Computed values

When V(Y) in C-type Y2O3 (charge +2, spin 3/2, on the Y site with 6 O at a mean 2.28 Å, about C2 symmetry, nucleus: Y with 6 O at 2.23 to 2.32 Å, 2.28 Å from the atom with the most spin, mean of 2 alike) is calculated with DFT-HSE06 (remark: the state is in doubt; the ground state is unsure; the isotropic part lacks core polarization), the ⁸⁹Y isotropic hyperfine coupling constant is 1.67 MHz and the anisotropic ⁸⁹Y hyperfine parameter b (A∥ = a + 2b) is -0.32 MHz.